Formula	System	Method	Remark	Result
CH2NHC on Ir(111)	-	rev-vdW-DF2	this method missed its lab check	formation energy referenced to gas-phase CH4, NH3 and H2 2.01 eV
CH2N(C)CH2 adsorbed on δ-Ni2Si(100) (b < a < c setting) with Ni termination	-	rev-vdW-DF2	this method missed its lab check	formation energy referenced to gas-phase CH4, NH3 and H2 4.50 eV
fluorine interstitial (F_i) in amorphous In-Ga oxide with In:Ga = 3:1	site of a twofold-coordinated fluoride anion at charge -1, F–In distances of 2.20 and 2.24 Å, Fermi energy at the conduction band edge, with respect to ½F2	HISS	a learned potential made the glass; not checked against measurements; one site in one model	formation energy of the defect in the -1 charge state -3.63 eV
CH2CCHC adsorbed on the NiSi (010) facet terminated by nickel and silicon (b axis shortest, c axis longest)	-	RPBE//rev-vdW-DF2	the same calculation in rev-vdW-DF2 missed its lab check	ΔE_form (ref. CH4(g) and H2(g)) 5.54 eV
N2 molecule at an interstitial site in amorphous InGaZnO with an In:Ga:Zn ratio of 2:1:3	site adjoining a void, optimized at q = 0 to molecular N2, one N with no M–N bond, the other with a 2.48 Å bond to Zn, εF at the CBM, chemical potential from N2 gas	DD-PBE0	a learned potential made the glass; not checked against measurements; without dispersion; one site in one model	formation energy of the defect in the 0 charge state 1.58 eV
atomic Al adsorbed on Al/Ni-terminated NiAl(110) precovered with 12.8 Al per nm²	0.94 nm² surface supercell	optB88-vdW//rev-vdW-DF2	the same calculation in rev-vdW-DF2 missed its lab check on clean surfaces	formation energy with respect to Al(s) 0.24 eV; change in adsorption energy relative to the clean surface (positive = weaker binding) 0.12 eV
SiCH3 on Ru(0001)	-	rev-vdW-DF2	this method missed its lab check	formation energy referenced to gas-phase CH4, SiH4 and H2 -1.57 eV
CCHCHCHCC bound to the Si-terminated (210) face of TiSi (unit cell with b < c < a)	-	rev-vdW-DF2	this method missed its lab check	ΔE_form (ref. CH4(g) and H2(g)) 7.34 eV
interstitial Cl in amorphous In-Ga-Zn oxide (In:Ga:Zn = 2:2:1)	at a site where it rests at charge -1 as a chloride ion, with Cl bonded to Ga at 2.48 Å, In at 2.61 Å, In at 2.95 Å, Fermi level at the conduction band minimum, against ½Cl2	HISS	a learned potential made the glass; not checked against measurements; one site in one model	formation energy of the defect in the -1 charge state -0.87 eV
atomic Al adsorbed on Al-terminated θ-CuAl2(001) precovered with 8.2 N per nm²	1.46 nm² surface supercell	rev-vdW-DF2	this method missed its lab check on clean surfaces; the surface itself rearranges; the layer rearranges into a higher form than its reference, and a lower one may exist; an adsorbed atom has sunk below the surface; the search may have missed a lower arrangement of the layer; may include a further rebuilding of the surface	formation energy with respect to Al(s) -0.22 eV; change in adsorption energy relative to the clean surface (positive = weaker binding) -0.28 eV
fluorine incorporated in place of oxygen in the amorphous InGaZnO4 network	oxygen position formerly bound to gallium (1.83 Å) and indium (2.11, 2.18, 2.27 Å), electron chemical potential at the CBM, atomic references ½F2 and ½O2	HISS	a learned potential made the glass; not checked against measurements; one site in one model	formation energy of the defect in the +1 charge state -0.17 eV
SiF2CH3 adsorbed on Si-terminated tetragonal WSi2(112)	-	r2SCAN+rVV10//rev-vdW-DF2	the same calculation in rev-vdW-DF2 missed its lab check	formation energy relative to CH4(g), SiH4(g), HF(g) and H2(g) -3.45 eV
CH3C(O)NC on Ni(111)	-	r2SCAN+rVV10//rev-vdW-DF2	the same calculation in rev-vdW-DF2 missed its lab check	formation energy relative to CH4(g), NH3(g), H2O(g) and H2(g) 3.93 eV
CH3NH on Mo(321)	-	RPBE//rev-vdW-DF2	the same calculation in rev-vdW-DF2 missed its lab check	formation energy referenced to gas-phase CH4, NH3 and H2 -0.11 eV
Ta(CH3)2Cl2 adsorbed on the N-terminated (10-11) surface of ε-TaN	-	r2SCAN+rVV10//rev-vdW-DF2	the same calculation in rev-vdW-DF2 missed its lab check; some starts fell apart, so it may be short-lived	formation energy (reference phases: Ta(s), CH4(g), HCl(g), H2(g)) -3.82 eV
Al(C2H5)2Cp adsorbed on Al-terminated RuAl(100)	-	r2SCAN+rVV10//rev-vdW-DF2	the same calculation in rev-vdW-DF2 missed its lab check	formation energy (against Al(C2H5)2Cp(g)) -1.77 eV; E_form (ref. Al(s), CH4(g), H2(g)) 7.90 eV